Calculated properties

| crystal | space group | system | theory | remark | result |
|---|---|---|---|---|---|
| Heusler NbCo2Al | Fm-3m | Mg substituting for Co, 12.5% Mg | PBEsol+DMFT | - | largest paramagnetic-state d-shell local moment at long times 0.839 Bohr magnetons; maximum short-time (τ = 0) d-shell moment 1.727 Bohr magnetons |
| SrV2O5 (strontium vanadium oxide) | P21/m | substitutional Rb on the Sr site (Rb_Sr), sublattice concentration 1/4 | PBEsol+DMFT | - | largest paramagnetic-state d-shell local moment at long times 0.999 Bohr magnetons; maximum short-time (τ = 0) d-shell moment 1.591 Bohr magnetons |
| SrMnNiGe2 (strontium manganese nickel germanide) | I-4m2 | neutral vacant Mn site (Va_Mn), supercell size: 25 atoms | PBEsol+DMFT | - | largest paramagnetic-state d-shell local moment at long times 2.831 Bohr magnetons; maximum short-time (τ = 0) d-shell moment 3.188 Bohr magnetons |
| ZrNb2MoS8 (zirconium niobium molybdenum sulfide) | P3m1 | - | PBEsol+DMFT | - | largest paramagnetic-state d-shell local moment at long times 0.268 Bohr magnetons; maximum short-time (τ = 0) d-shell moment 1.760 Bohr magnetons |
| 1T-VS2 | P-3m1 | Te substituting for V, 25% Te | PBEsol+DMFT | - | largest paramagnetic-state d-shell local moment at long times 0.953 Bohr magnetons; maximum short-time (τ = 0) d-shell moment 1.973 Bohr magnetons |
| Ti6O (titanium oxide) | Cmmm | - | PBEsol+DMFT | - | largest paramagnetic-state d-shell local moment at long times 0.158 Bohr magnetons; maximum short-time (τ = 0) d-shell moment 1.658 Bohr magnetons; m*/m_band 1.255 |
| CsVSe2 | C2/c | - | PBEsol+DMFT | - | largest paramagnetic-state d-shell local moment at long times 1.366 Bohr magnetons; maximum short-time (τ = 0) d-shell moment 2.167 Bohr magnetons; m*/m_band 3.156 |
| CdI2-type NiO2 | - | substitutional Ti on the Ni site (Ti_Ni), sublattice concentration 1/9 | PBEsol+DMFT | - | largest paramagnetic-state d-shell local moment at long times 0.044 Bohr magnetons; maximum short-time (τ = 0) d-shell moment 1.197 Bohr magnetons |
| TiNb2As (titanium niobium arsenide) | I-4 | (100) surface plane, d_slab = 10.2 Å | PBEsol+DMFT | - | largest paramagnetic-state d-shell local moment at long times 0.268 Bohr magnetons; maximum short-time (τ = 0) d-shell moment 1.846 Bohr magnetons; m*/m_band 1.162 |
| Ni2SnO4 (nickel tin oxide) | Fd-3m | - | PBEsol+DMFT | - | largest paramagnetic-state d-shell local moment at long times 1.868 Bohr magnetons; maximum short-time (τ = 0) d-shell moment 1.904 Bohr magnetons |
| Hf4TiV2N7 (hafnium titanium vanadium nitride) | R3m | - | PBEsol+DMFT | not the ground state | largest paramagnetic-state d-shell local moment at long times 1.788 Bohr magnetons; maximum short-time (τ = 0) d-shell moment 2.343 Bohr magnetons |
| cubic BN | - | substitutional Ni on the B site (Ni_B), sublattice concentration 1/27 | PBEsol+DMFT | - | largest paramagnetic-state d-shell local moment at long times 2.074 Bohr magnetons; maximum short-time (τ = 0) d-shell moment 2.191 Bohr magnetons |
| ZrTi3Zn8 | P3m1 | neutral Ti vacancy (next to 4 Ti and 12 Zn), 36-atom cell | PBEsol+DMFT | - | largest paramagnetic-state d-shell local moment at long times 1.064 Bohr magnetons; maximum short-time (τ = 0) d-shell moment 1.955 Bohr magnetons |
| TiW2NbO8 (titanium tungsten niobium oxide) | Imm2 | (010) surface plane, d_slab = 6.9 Å | PBEsol+DMFT | - | largest paramagnetic-state d-shell local moment at long times 0.179 Bohr magnetons; maximum short-time (τ = 0) d-shell moment 1.445 Bohr magnetons; m*/m_band 1.056 |
| Y2CoNi3As4 (yttrium cobalt nickel arsenide) | C222 | - | PBEsol+DMFT | - | largest paramagnetic-state d-shell local moment at long times 0.645 Bohr magnetons; maximum short-time (τ = 0) d-shell moment 1.486 Bohr magnetons |
| Ti7AlO12 (titanium aluminum oxide) | P1 | - | PBEsol+DMFT | doubtful: the cells may differ in a second way, such as a distortion that only some of them made, so their differences needn't come from the stated change | largest paramagnetic-state d-shell local moment at long times 0.711 Bohr magnetons; m*/m_band 2.146 |
| InNiF6 (indium nickel fluoride) | R-3 | - | PBEsol+DMFT | - | largest paramagnetic-state d-shell local moment at long times 2.812 Bohr magnetons; maximum short-time (τ = 0) d-shell moment 2.841 Bohr magnetons |
| HfTi2Te6 (hafnium titanium telluride) | P-31m | - | PBEsol+DMFT | - | largest paramagnetic-state d-shell local moment at long times 0.132 Bohr magnetons; maximum short-time (τ = 0) d-shell moment 1.533 Bohr magnetons; m*/m_band 1.131 |
| Ba2LaRuO6 | R-3 | Al substituting for Ru, 1 in 4 | PBEsol+DMFT | not the ground state | largest paramagnetic-state d-shell local moment at long times 1.895 Bohr magnetons; maximum short-time (τ = 0) d-shell moment 2.366 Bohr magnetons |
| Fe3Co4Al | P4/mmm | - | PBEsol+DMFT | - | largest paramagnetic-state d-shell local moment at long times 2.463 Bohr magnetons; maximum short-time (τ = 0) d-shell moment 2.710 Bohr magnetons |
| RuCo3 intermetallic | P-3m1 | (10-10) surface plane, d_slab = 4.4 Å | PBEsol+DMFT | - | largest paramagnetic-state d-shell local moment at long times 1.218 Bohr magnetons; maximum short-time (τ = 0) d-shell moment 1.764 Bohr magnetons; m*/m_band 2.760 |
| Zr2TiC3 (zirconium titanium carbide) | I4/mmm | neutral vacant Ti site (Va_Ti), supercell size: 30 atoms | PBEsol+DMFT | - | largest paramagnetic-state d-shell local moment at long times 0.000 Bohr magnetons; maximum short-time (τ = 0) d-shell moment 1.468 Bohr magnetons |
| H2MnP2O7 | C2/c | substitutional Ge on the P site (Ge_P), sublattice concentration 1/8 | PBEsol+DMFT | - | largest paramagnetic-state d-shell local moment at long times 4.861 Bohr magnetons; maximum short-time (τ = 0) d-shell moment 4.875 Bohr magnetons |
| C11b Cr2Al | - | - | PBEsol+DMFT | - | largest paramagnetic-state d-shell local moment at long times 0.271 Bohr magnetons; maximum short-time (τ = 0) d-shell moment 1.954 Bohr magnetons |